We ran DFT (r2SCAN) on Mn at the (10-12)[1-210] symmetric tilt grain boundary in hcp Ru (substituting for Ru 1.3 Å from the boundary plane, one solute atom per 0.69 nm²) (remark: this method missed its lab check) and found that its segregation energy relative to a substitutional site in bulk Ru (negative = favorable segregation) is -0.19 eV.